Simulation summary

Crystal	Space group	Theory	Remark	Formation energy referenced to the R3m phases of MgCd4S3Se2 and MgCd4S3Te2 [meV atom⁻¹]
MgCd4S3TeSe	#6	revM06	doubtful: it includes the strain energy of another functional's geometry	0.834